{"compound": "CoRu2Si6", "space_group": "P-3m1", "method": "PET-OMat-S (machine-learned potential)", "lowest optical phonon at the zone centre (negative if imaginary) [cm⁻¹]": 94.14}
{"compound": "gamma′-Fe₃NiN", "system": "at 6 GPa", "method": "SCAN", "remark": "doubtful", "density of states at the Fermi level [states/eV per atom]": 0.675}
{"compound": "orthorhombic LiLa₄AuO₈", "space_group": "Cmmm", "system": "+3% uniaxial strain along [001]", "method": "PBEsol", "hole mass (harmonic mean over directions) [m_e]": 4.106, "energy relative to the unstrained cell [meV/atom]": 9.454, "uniaxial stress, positive in tension [GPa]": 7.034}
{"compound": "HfSc3N4", "space_group": "Pm-3m", "system": "-1.5% uniaxial strain along [001]", "method": "PBE", "lowest optical phonon at the zone centre (negative if imaginary) [cm⁻¹]": 191.2}
{"compound": "Li3Sb", "space_group": "Fm-3m", "system": "on the lattice of Li3Bi", "method": "PET-OMat-S (machine-learned potential)", "bulk modulus [GPa]": 23}
{"compound": "tetragonal Eu₄CaO₅", "space_group": "I4/m", "method": "PBE+U", "lattice constant a [Å]": 8.067, "lattice constant c [Å]": 5.115}
{"compound": "WGeO4", "space_group": "P2/c", "method": "HSE06@PBE", "calculated band gap [eV]": 3.24}
{"compound": "HgZnSSe", "space_group": "R3m", "method": "PET-OMAD-S (machine-learned potential)", "lowest optical phonon at the zone centre (negative if imaginary) [cm⁻¹]": 33.51}
{"compound": "CsCl-type CoSi", "space_group": "Pm-3m", "method": "PET-OMat-S (machine-learned potential)", "formation energy [eV/atom]": -0.41, "expt.": "CoSi (P213): formation enthalpy -100 kJ/mol (298 K)"}
{"compound": "tetragonal Ti₂HfCN₂", "space_group": "I4mm", "system": "+2.4% biaxial strain in the (001) plane", "method": "PBEsol", "strain normal to the (001) plane [%]": -1.007}
{"compound": "trigonal RuCoPtSi₆", "space_group": "P3̄m1", "system": "P-3m1 order with 0% unlike pairs", "method": "PET-OMat-S (machine-learned potential)", "volume [Å³/atom]": 14.8}
{"compound": "trigonal In₃Al₃N₅P", "space_group": "P3m1", "system": "+1.5% biaxial strain in the (0001) plane", "method": "r2SCAN", "calculated band gap [eV]": 0.00}
{"compound": "rhombohedral CaSnSe₂", "space_group": "R3̄m", "method": "PBE", "mean electron effective mass [m_e]": 0.20}
{"compound": "hexagonal CsCuBr₃", "space_group": "P6₃/mmc", "method": "MS2", "net magnetic moment [μB/atom]": 0.20}
{"compound": "NbWMo2S8", "space_group": "Cm", "system": "+2.4% uniaxial strain along [010]", "method": "LDA", "remark": "doubtful: the average over energy may be far from the value at the Fermi level itself, and can even change the other way", "density of states within about 0.4 eV of the Fermi level [states/eV per atom]": 0.230}
{"compound": "rhombohedral Al₃GaAs₄", "space_group": "R3m", "method": "PBEsol", "calculated band gap [eV]": 1.18, "expt.": "Ga0.25Al0.75As (alloy, F-43m): band gap 2.0 eV (300 K, indirect, Schottky barrier photoresponse)"}